Calculated properties

PBEsol predicts that Pd₄GeSi in P6̄m2, #187 (2.5 GPa) has a calculated band gap of 0.00 eV.
PBE gives yttrium scandium indium nitride (Y₂ScInN₄) in C2/m, #12 ((100) biaxial strain, ε = -1%) a lattice constant a of 11.10 Å, a lattice constant b of 3.348 Å, a lattice constant c of 5.813 Å, a density of 6.139 g/cm³, a mean distance to the nearest neighbour of 2.333 Å and a shortest distance from N to its first shell of neighbours of 2.308 Å.
PBEsol gives SiGe₅Sb₈ in Pm, #6 a density of 5.474 g/cm³, a mean distance to the nearest neighbour of 2.655 Å, a lattice constant a of 10.66 Å, a lattice constant b of 4.030 Å, a lattice constant c of 10.97 Å and a β of the conventional cell of 118.6 °.
bond-order (force field) predicts that CdZn2Te3 in P3m1 (-1% uniaxial strain along [1-100]) has an energy relative to the unstrained cell of 0.370 meV/atom and a uniaxial stress, positive in tension of -0.411 GPa.
SevenNet-l3i5 (machine-learned potential) predicts that Al4HfZrC5 in R3m (-1% biaxial strain in the (0001) plane) has a volume of 11.9 Å³ per atom.
PET-MAD-S 1.6 (machine-learned potential) gives cadmium mercury selenide (CdHg₃Se₄) in P4̄3m, #215 ((001) biaxial strain, ε = -1%) a volume of 29.4 Å³ per atom.
PBEsol predicts that strontium ruthenium tin oxide (Sr₂RuSnO₆) in I4/m, #87 (uniaxially strained by +1.6% along [001], zero transverse strain) has a density of states within about 0.2 eV of the Fermi level of 0.467 states/eV per atom, a spin polarisation near the Fermi level of -98.58 % and a largest spin moment on one atom of 1.364 μB.
r2SCAN predicts that a sheet of CaH2O2 (+3% biaxial strain in its plane) has a calculated band gap of 4.42 eV.